crystal & space group & experiment & theory & optical anisotropy Δn & refractive index \\
\hline
LuCuS₂ & P3m1 & - & r2SCANh, of the electrons alone, at long wavelengths & 0.045 & 2.633 \\
Na₄CoO₃ & Cc & - & HSE06, on the structure from r2SCAN+U, of the electrons alone, at long wavelengths & 0.020 & 1.704 \\
BaCaTi₂O₆ & P4/mmm & - & r2SCANh, of the electrons alone, at long wavelengths & 0.006 & 2.322 \\
K₃SbSe₄ & R3c & - & HSEsol, of the electrons alone, at long wavelengths & 0.023 & 2.052 \\
grossite (CaAl₄O₇) & - & size of the birefringence = 0.035 (monoclinic, single crystal, at 589 nm), refractive index = 1.64 (single crystal, approximate, 0.4% Nd) & r2SCAN0, of the electrons alone, at long wavelengths & 0.031 & 1.592 \\
Ga(IO3)3 & P63 & - & r2SCAN, of the electrons alone, at long wavelengths & 0.103 & 1.959 \\
Sc₆WO₁₂ & R3̄ & - & r2SCAN, of the electrons alone, at long wavelengths & 0.051 & 2.194 \\
Ca2Ta2O7 & C2/m & - & r2SCAN, of the electrons alone, at long wavelengths & 0.087 & 1.790 \\
ZrGeO4 & I41/a & - & PBE0, of the electrons alone, at long wavelengths & 0.053 & 2.061 \\
SiSe & Cmc2₁ & - & r2SCAN, of the electrons alone, at long wavelengths & 0.602 & 2.756 \\
Ca₂TiWO₆ & P2₁/c & - & HSE06, on the structure from r2SCAN+U+rVV10, of the electrons alone, at long wavelengths & 0.150 & 2.820 \\
Mg₄MnSe₅ & I4̄ & - & HSE06, on the structure from r2SCAN+rVV10, of the electrons alone, at long wavelengths & 0.000 & 2.107 \\